orthorhombic B4N3As [Imm2, No. 44] was studied in PBE+D3(BJ), where its calculated density equals 3.065 g/cm^3, its mean nearest-neighbour distance equals 1.530 Å, its cell parameter a equals 2.708 Å, its b-axis lattice constant equals 13.24 Å, its cell length c equals 4.840 Å and its mean distance between the arsenic site and the 3 closest atoms equals 1.778 Å.
TaW2Mo2C5 [P3m1] (P3m1 order with 17% unlike pairs) was studied in r2SCAN meta-GGA, where its calculated density equals 12.56 g/cm^3, its mean nearest-neighbour distance equals 2.194 Å, its cell parameter a equals 2.934 Å and its cell length c equals 28.40 Å.
Within rev-vdW-DF2, trigonal Ge2BiGaTe5 [P3m1, No. 156] is found to have a calculated density of 6.763 g/cm^3, a mean nearest-neighbour distance of 2.946 Å, a cell parameter a of 4.229 Å, a cell length c of 16.83 Å and a mean distance between the bismuth site and the 6 closest atoms of 3.163 Å.
tetragonal V-Nb-Co compound VNbCo6 [P4/mmm, No. 123] was studied in DFT-LDA, where its calculated density equals 9.664 g/cm^3, its mean nearest-neighbour distance equals 2.430 Å, its cell parameter a equals 3.500 Å, its cell length c equals 6.979 Å and its mean distance between the vanadium site and the 12 closest atoms equals 2.435 Å.
Within DFT (PBEsol), Pb2ZrNbO6 [I4mm] is found to have a calculated density of 8.343 g/cm^3, a mean nearest-neighbour distance of 2.133 Å, a cell parameter a of 5.810 Å, a cell length c of 8.191 Å and a mean distance between the niobium site and the 6 closest atoms of 2.011 Å.
As measured, PtAl (P213) has a density of 12.8 g/cm³ (X-ray). Within DFT (PBEsol), B2 PtAl [Pm-3m] is found to have a calculated density of 12.86 g/cm^3, a mean nearest-neighbour distance of 2.651 Å, a cell parameter a of 3.061 Å and a mean distance between the platinum site and the 8 closest atoms of 2.651 Å.
Mn3Co2Ni [P4/mmm] was studied in DFT (PBE), where its calculated density equals 7.912 g/cm^3, its mean nearest-neighbour distance equals 2.488 Å, its cell parameter a equals 2.882 Å, its cell length c equals 8.626 Å and its mean distance between the manganese site and the 14 closest atoms equals 2.659 Å.
Within DFT (PBE), hexagonal cesium tungsten oxide (CsW3O9) [P6/mmm, No. 191] is found to have a calculated density of 7.351 g/cm^3, a mean nearest-neighbour distance of 2.041 Å, a cell parameter a of 7.486 Å, a cell length c of 3.855 Å and a mean distance between the cesium site and the 12 closest atoms of 3.359 Å.
Within DFT-LDA, cubic Ba2PSbTe6 [Fm-3m, No. 225] is found to have a calculated density of 5.958 g/cm^3, a mean nearest-neighbour distance of 2.905 Å, a cell parameter a of 11.00 Å and a mean distance between the tellurium site and the 2 closest atoms of 2.749 Å.
orthorhombic vanadium tungsten germanide (VWGe4) [Pmc2_1, No. 26] was studied in r2SCAN meta-GGA, where its calculated density equals 9.435 g/cm^3, its mean nearest-neighbour distance equals 2.570 Å, its cell parameter a equals 3.417 Å, its b-axis lattice constant equals 8.547 Å, its cell length c equals 6.332 Å and its mean distance between the tungsten site and the 9 closest atoms equals 2.683 Å.
trigonal indium gallium nitride (In3GaN4) [P3m1, No. 156] was studied in DFT (PBE), where its calculated density equals 6.537 g/cm^3, its mean nearest-neighbour distance equals 2.095 Å, its cell parameter a equals 3.486 Å, its cell length c equals 11.35 Å and its minimum pair distance r_min around Ga sites equals 1.953 Å.
In the lab, CuS (P63/mmc) shows a density of 4.76 g/cm³. Within r2SCAN meta-GGA, hexagonal cupric sulfide (CuS) [P6_3mc, No. 186] is found to have a calculated density of 4.609 g/cm^3, a mean nearest-neighbour distance of 2.233 Å, a cell parameter a of 3.603 Å and a mean distance between the copper site and the 4 closest atoms of 2.238 Å.